DFT results

According to DFT-PBEsol, rhombohedral NiBi₂TiS₆ (R3) (remark: not the ground state) has a maximum site-projected spin moment of 1.096 μ_B.